{"compound": "Nb₂O₉Pb₄", "space_group": "P-3m1", "system": "at 8 GPa", "method": "DFT-PBEsol", "calculated energy gap [eV]": 1.75}